Simulation summary

At the r²SCAN+rVV10 level, Ba4Cu (space group Cmce, #64) shows a magnetic moment of 0.1 Bohr magnetons per atom. At the r2SCAN level, TiV2Rh (space group F-43m, #216) shows a magnetic moment of 0.2 Bohr magnetons per atom.